Simulation summary

r2SCAN run on Zr3Ti3CoAs2 [P-62m] finished: N_4d(EF) of Zr in states/(eV·Zr atom) = 0.88, N_3d(EF) of Ti in states/(eV·Ti atom) = 1.48, N_3d(EF) of Co in states/(eV·Co atom) = 1.05, N_4s(EF) of As in states/(eV·As atom) = 0.008, N_4p(EF) of As in states/(eV·As atom) = 0.065
r2SCAN+U run on AlCoLa₂O₆ [R3̄] finished: electron density-of-states effective mass = 2.8 mₑ, NC (300 K) = 1.2e+20 per cm³, CB1–CB2 separation = 0.74 eV, effective mass (holes) = 4.1 mₑ, m*_DOS,h = 12 mₑ, NV (300 K) = 1e+21 per cm³
r2SCAN run on Cu₃IrY₄ [Pmm2] finished: optical reflectivity R at 450 nm = 48 %, optical reflectivity R at 550 nm = 53 %, optical reflectivity R at 633 nm = 57 %, optical reflectivity R at 650 nm = 58 %
r2SCAN run on Ni₁₅Sn₄Ti [P4/mmm] finished: atomic volume = 12.3 Å³ per atom
r2SCAN+rVV10 shifted to the HSE06 gap run on Ag₂I₄Te [I4/m] finished: theoretical energy difference ΔE (absorption onset minus band gap) = 0.28 eV, absorption threshold for vertical transitions at α = 10 μm⁻¹ = 2.78 eV, optical absorption coefficient for vertical transitions at a wavelength of 589 nm = 0.00 per μm, ideal solar conversion efficiency of a 0.5 micron thick PV cell without phonon-assisted absorption = 10.3 %
r2SCAN+U shifted to the HSE06 gap run on F₆MoTlZn [Imma] finished: refractive index in the long-wavelength limit = 1.64, high-frequency dielectric constant = 2.70, n at 589 nm = 1.67, static electronic birefringence = 0.018, birefringence at 589 nm = 0.024, constringence = 30
r2SCAN+U run on NaFe(SO₄)F·2H₂O [P2₁/m] finished: second-order elastic constant C46 = -10.2 GPa
r2SCAN run on La6SbO12 [R-3] finished: average QTAIM charge of La = 2.14 e, average QTAIM charge of Sb = 2.99 e, average QTAIM charge of O = -1.32 e
r2SCAN run on Ba₂CrPaS₆ [P2₁/c] finished: maximum spin moment within an atomic sphere = 2.68 μ_B, average spin splitting within 1 eV below the valence band maximum = 0.017 eV, splitting between spin-up and spin-down bands averaged over the bottom 1 eV of empty states = 0.008 eV, energy difference E_non-AM − EAM between the most stable non-altermagnetic and altermagnetic orders = -0.4 meV per magnetic atom
r2SCAN run on GeIn₂Mg [P4/mmm] finished: nearest-neighbour In–In distance = 3.08 Å, nearest-neighbour bond length d(Mg–Ge) = 3.08 Å
r2SCAN+rVV10 run on Ag₄BrI₃ [I4̄2m] finished: nearest-neighbour bond length d(Ag–Br) = 2.71 Å, nearest-neighbour bond length d(Ag–I) = 2.81 Å
r2SCAN run on Co₂ZnZr₂ [P4/mbm] finished: mean atoms-in-molecules (AIM) basin volume for Zr = 14.4 Å^3, mean atoms-in-molecules (AIM) basin volume for Co = 16.9 Å^3, mean atoms-in-molecules (AIM) basin volume for Zn = 18.3 Å^3
r2SCAN run on AlCaGa₂Pt₄ [R3̄m] finished: g(EF) = 0.36 per eV per atom
r2SCAN run on Fe₂TaV [P4/mmm] finished: magnitude of the Ta spin magnetic moment with spin-orbit coupling = 0.26 μ_B, magnitude of the V spin magnetic moment with spin-orbit coupling = 1.22 μ_B, magnitude of the Fe spin magnetic moment with spin-orbit coupling = 2.12 μ_B, total ms (with SOC) = 2.14 μB per formula unit
r2SCAN+rVV10 shifted to the HSE06 gap run on Br₄Re [C2/m] finished: refractive index n at 589 nm for polarisation normal to (100) = 2.59, c-axis refractive index at 589 nm = 4.37, refractive index nb at 589 nm = 5.66
r2SCAN run on VPd5P [P4/mmm] finished: lightness in the CIE L*a*b* color space = 82, a* coordinate in CIELAB color space = -2, CIELAB yellow-blue coordinate b* = 3, chroma in the CIE L*a*b* colour space = 4
r2SCAN run on AuMg₄Pt [P4/mmm] (remark: metallic, and in good metals electrons carry most of the heat) finished: Pugh's ratio B/G = 3.21, longitudinal speed of sound = 3.82 km/s, transverse elastic wave velocity vt = 1.79 km/s, average elastic wave velocity vm = 2.02 km/s, Debye temperature = 218 K, κL,min = 0.54 W/(m·K)
r2SCAN+U run on CoSeO4·H2O [C2/c] finished: effective mass of holes at 7° to the c-axis = 9.8 mₑ, hole effective mass along the b axis = 14 mₑ, hole effective mass at 7° from the a* axis = 45 mₑ
r2SCAN run on Ca8Mg2Ni [C2/m] finished: formation energy = 0.01 eV per atom
r2SCAN run on InPt₂Zr [Pmmn] finished: real dielectric function ε1(633 nm) = 3.2, imaginary part of the dielectric function at 633 nm = 21
r2SCAN run on Sr2SnO4 [P42/ncm] finished: EFG tensor eigenvalue Vzz for Sr = -5.03 ×10²¹ V/m², asymmetry parameter η of the Sr EFG tensor = 0.46, Sr quadrupolar coupling magnitude = 37.1 MHz, highest-frequency Sr NQR line = 6.07 MHz, EFG tensor eigenvalue Vzz for Sn = -7.74 ×10²¹ V/m², asymmetry parameter η of the Sn EFG tensor = 0.21
r2SCAN run on Ca₂GdO₆Sb [Pc] finished: NV (300 K) = 4.6e+20 per cm³, separation of the two highest valence bands in the VBM spin channel = 0.00 eV, separation of the valence-band edges of the two spin channels = 0.05 eV
HSE06 run on Co₃F₁₂Na₅ [P6̄2m] finished: theoretical bandgap Eg for a single spin orientation = 7.08 eV
r2SCAN+rVV10 run on NaLiBrCl [P63mc] finished: mean atoms-in-molecules (AIM) basin volume for Na = 9.3 Å^3, mean atoms-in-molecules (AIM) basin volume for Li = 3.8 Å^3, mean atoms-in-molecules (AIM) basin volume for Br = 43.5 Å^3, mean atoms-in-molecules (AIM) basin volume for Cl = 38.0 Å^3
r2SCAN run on ScMgRhIr [F-43m] finished: atomic volume = 15.6 Å³ per atom
r2SCAN+U run on 6H-perovskite Ba₃NiO₉Ru₂ finished: mean atoms-in-molecules (AIM) basin volume for Ba = 21.7 Å^3, mean atoms-in-molecules (AIM) basin volume for Ni = 8.6 Å^3, mean atoms-in-molecules (AIM) basin volume for Ru = 9.7 Å^3, mean atoms-in-molecules (AIM) basin volume for O = 12.2 Å^3
r2SCAN+rVV10 run on Ac₂Se₆Tl₂Zr [C2/m] finished: occupation n_4d per Zr atom = 2.6, occupation n_4p per Se atom = 4.6, occupied Se 4p band center relative to the valence band maximum = -2.07 eV
r2SCAN run on InRh₂Sn [P4/mmm] finished: reflectance dip wavelength = 700 nm, dip reflectivity R_dip = 47 %
r2SCAN+rVV10 shifted to the HSE06 gap run on C₂H₁₂FFeN₆O₈S₂ [C2/c] finished: refractive index in the long-wavelength limit = 1.63, high-frequency dielectric constant = 2.67, n at 589 nm = 1.66, static electronic birefringence = 0.129, birefringence at 589 nm = 0.137, constringence = 27
r2SCAN+rVV10 run on Fr2PoBr4Cl2 [I4/mmm] finished: formation energy relative to the convex hull = 4 meV/atom, volumetric mass density = 5.36 g cm⁻³, formation energy with SOC = -1.371 eV per atom
r2SCAN run on YRh5In4 [P4/mmm] finished: lightness in the CIE L*a*b* color space = 75, a* coordinate in CIELAB color space = 1, CIELAB yellow-blue coordinate b* = 3, chroma in the CIE L*a*b* colour space = 3
r2SCAN run on NS₂Sc₆ [P2₁/c] finished: S quadrupolar coupling magnitude = 2.82 MHz, highest-frequency S NQR line = 1.49 MHz